Calculated properties

Zn₃Zr (Pm3̄m, #221) | WC | bulk modulus B0: 111 GPa
AlB₄Ta (Pmmm, #47) | MACE-MPA-0 (machine-learned potential) | bulk modulus B0: 278 GPa
N₂SiZn (R3m, #160) | MACE-MPA-0 (machine-learned potential) | bulk modulus B0: 163 GPa
antifluorite Mg₂Pb | DFT (PBEsol) | bulk modulus B0: 39 GPa; vs experimental value: bulk modulus 38.6 GPa
cubic diamond (C) | DFT (r2SCAN) | bulk modulus B0: 456 GPa; vs experimental value: bulk modulus 443 GPa (diamond, polycrystal, CVD diamond)
Sn2GeSiO8 (Cmmm) | DFT (PBE) | bulk modulus B0: 204 GPa
L12 Ni3Fe (Pm-3m) | DFT (PBEsol) | bulk modulus B0: 226 GPa
CdHgMgSe₃ (P3m1, #156) | DFT (r2SCAN) | bulk modulus B0: 50 GPa
Ga₄InN₆Y (Cm, #8) | PET-OMAD-S (machine-learned potential) | bulk modulus B0: 152 GPa
CoCuNiPt (Pmmm, #47) | SevenNet-l3i5 (machine-learned potential) | bulk modulus B0: 208 GPa
cubic double perovskite BiBr₆Cs₂In | DFT (r2SCAN) | bulk modulus B0: 16 GPa
AgAl₂Ni (P6̄m2, #187) | EAM (force field) (remark: doubtful: it relaxed to a cell whose proportions differ from the given one's by over 8%) | bulk modulus B0: 103 GPa
CoAuNi2Si4 (Pm) | SevenNet-l3i5 (machine-learned potential) | bulk modulus B0: 164 GPa
Sc2AlN3 (I-4m2) | DFT (PBE) | bulk modulus B0: 153 GPa
O₄SiSn (Pnc2, #30) | rigid-ion Morse (force field) | bulk modulus B0: 175 GPa
AlCo₂Ru (Fm3̄m, #225) | PET-OMat-S (machine-learned potential) | bulk modulus B0: 186 GPa